{"compound": "asymmetric 48.9° grain boundary (1 -4 0)/(-10 -2 7) (Σ51) in fluorite PtAl2", "method": "r2SCAN meta-GGA", "circumradius of the largest empty Delaunay sphere through the nuclei [Å]": 2.68}